Calculated properties

crystal	symmetry	theory	result
GaAlS3	Cmc21	MACE-MPA-0+D3(BJ) (machine-learned potential)	shear modulus (VRH average) 24.26 GPa; Hill Young's modulus E_H 61.70 GPa; Poisson's ratio ν_H in the Hill approximation 0.272
MgZr3Ti2	P4/mmm	EAM (force field)	shear modulus (VRH average) 33.60 GPa; Hill Young's modulus E_H 90.89 GPa; elastic modulus C11 165.8 GPa; elastic modulus C12 56.50 GPa; elastic modulus C13 90.61 GPa; elastic modulus C33 119.5 GPa
Mn3RuSn8	P422	MACE-MPA-0 (machine-learned potential)	shear modulus (VRH average) 40.15 GPa; Hill Young's modulus E_H 100.2 GPa; maximum phonon frequency at Γ (simulation cell) 186.4 cm^-1; ΔE_mix vs. I4/mcm MnSn2 and I4/mcm RuSn2 -16.35 meV atom⁻¹; Poisson's ratio ν_H in the Hill approximation 0.247; aggregate compressional wave velocity V_P 3.802 km s⁻¹
SrPdTe	I41md	PET-OMAD-S (machine-learned potential)	shear modulus (VRH average) 22.61 GPa; Hill Young's modulus E_H 60.24 GPa; elastic modulus C11 87.71 GPa; elastic modulus C12 30.99 GPa; elastic modulus C13 47.29 GPa; elastic modulus C33 131.9 GPa
Sc3TiZn4	P4/mmm	MACE-MPA-0 (machine-learned potential)	shear modulus (VRH average) 41.64 GPa; Hill Young's modulus E_H 104.0 GPa; elastic modulus C11 92.81 GPa; elastic modulus C12 56.38 GPa; elastic modulus C13 56.84 GPa; elastic modulus C33 96.79 GPa
Rh4NiAu	P4/mmm	MACE-MPA-0 (machine-learned potential)	shear modulus (VRH average) 84.82 GPa; Hill Young's modulus E_H 223.1 GPa; elastic modulus C11 358.4 GPa; elastic modulus C12 103.3 GPa; elastic modulus C13 157.7 GPa; elastic modulus C33 261.8 GPa
Mg2HgSn	Fm-3m	vdW-DF2	shear modulus (VRH average) 8.36 GPa; Hill Young's modulus E_H 23.11 GPa; elastic modulus C11 58.14 GPa; elastic modulus C12 19.95 GPa; elastic modulus C44 4.45 GPa; Poisson's ratio ν_H in the Hill approximation 0.382
CoNiAl5	Cm	MACE-MPA-0 (machine-learned potential)	shear modulus (VRH average) 30.94 GPa; Hill Young's modulus E_H 85.10 GPa; Poisson's ratio ν_H in the Hill approximation 0.375; aggregate compressional wave velocity V_P 5.982 km s⁻¹; v_t (polycrystal) 2.672 km s⁻¹; θ_D from elastic constants 373.9 K
Cu2MgGeTe4	I-4	PET-MAD-S 1.6 (machine-learned potential)	shear modulus (VRH average) 18.89 GPa; Hill Young's modulus E_H 50.13 GPa; elastic modulus C11 63.39 GPa; elastic modulus C12 40.21 GPa; elastic modulus C13 41.16 GPa; elastic modulus C33 63.42 GPa
BeAg2IBr3	Cm	PBEsol	shear modulus (VRH average) 5.32 GPa; Hill Young's modulus E_H 14.59 GPa; maximum phonon frequency at Γ (simulation cell) 487.9 cm^-1; ΔE_mix vs. I-42m BeAg2I4 and I-42m BeAg2Br4 -0.949 meV atom⁻¹; Poisson's ratio ν_H in the Hill approximation 0.372; aggregate compressional wave velocity V_P 2.341 km s⁻¹
V2TaIr	P42/mmc	PET-MAD-S 1.6 (machine-learned potential)	shear modulus (VRH average) 101.1 GPa; Hill Young's modulus E_H 263.4 GPa; elastic modulus C11 407.7 GPa; elastic modulus C12 143.9 GPa; elastic modulus C13 130.3 GPa; elastic modulus C33 379.5 GPa
Cs2AlCl5	I4mm	PBEsol	shear modulus (VRH average) 5.29 GPa; Hill Young's modulus E_H 13.70 GPa; elastic modulus C11 16.39 GPa; elastic modulus C12 6.93 GPa; elastic modulus C13 9.00 GPa
TiSiC2	P3m1	PET-OMAD-S (machine-learned potential)	shear modulus (VRH average) 79.66 GPa; Hill Young's modulus E_H 208.3 GPa; elastic modulus C11 325.2 GPa; elastic modulus C12 109.7 GPa; elastic modulus C13 130.5 GPa; elastic modulus C33 242.2 GPa
CaB2S4	Cccm	PBEsol	shear modulus (VRH average) 33.55 GPa; Hill Young's modulus E_H 83.11 GPa; Poisson's ratio ν_H in the Hill approximation 0.239; aggregate compressional wave velocity V_P 6.139 km s⁻¹; v_t (polycrystal) 3.597 km s⁻¹
Sc4S3O4	Amm2	SevenNet-0+D3(BJ) (machine-learned potential)	shear modulus (VRH average) 46.15 GPa; Hill Young's modulus E_H 120.7 GPa; Poisson's ratio ν_H in the Hill approximation 0.308; aggregate compressional wave velocity V_P 6.742 km s⁻¹; v_t (polycrystal) 3.550 km s⁻¹; θ_D from elastic constants 490.1 K
YScO2S	P4mm	SevenNet-l3i5+D3(BJ) (machine-learned potential)	shear modulus (VRH average) 32.61 GPa; Hill Young's modulus E_H 88.48 GPa; elastic modulus C11 191.6 GPa; elastic modulus C12 72.12 GPa; elastic modulus C13 67.23 GPa; elastic modulus C33 141.0 GPa